PtRh5Te8 (space group F-43m) by DFT (r2SCAN) -> wavelength (dip in reflectance) 460 nm, reflectance (dip in reflectance) 44 %
CaLaBi (space group I4/mmm) by r²SCAN+rVV10 -> quadrupole coupling size (La) 75.3 MHz, highest NQR line (La) 15.5 MHz, field gradient Vzz (Bi) -2.90 ×10²¹ V/m², field gradient's asymmetry (Bi) 0.00, quadrupole coupling size (Bi) 29.6 MHz, highest NQR line (Bi) 4.93 MHz
HfCuSi (space group Pnma) by DFT (r2SCAN) -> interband ε2 (3 eV) 14, interband ε2 (5 eV) 11
TiPt3Zn2 (space group P4/mmm) by DFT (r2SCAN) -> log moment slope with log volume 0.65, hydrostatic bulk modulus 198 GPa
C26H36Al2Cl6N2 (space group P-1) by r²SCAN+rVV10 -> electron mass (at 18° from [101]) 47 m_e
Fe2AuAl (space group P4mm) by DFT (r2SCAN) -> plasma frequency 5.81 eV, rms Fermi velocity 7.70 ×10⁵ m/s, resistivity times mean free path 12.5 ×10⁻¹⁶ Ω m², lowest plasma frequency 5.44 eV, highest plasma frequency 5.98 eV, resistivity times mean free path along best axis 11.1 ×10⁻¹⁶ Ω m²
SnGe2Si (space group I-42d) by DFT (r2SCAN) -> formation energy 0.04 eV per atom
CaCF (space group C2/m) by r²SCAN shifted to the HSE06 gap -> refractive index at long wavelengths 1.72, electronic permittivity 2.95, refractive index at 589 nm 1.75, birefringence at long wavelengths 0.188, birefringence at 589 nm 0.210, Abbe number 35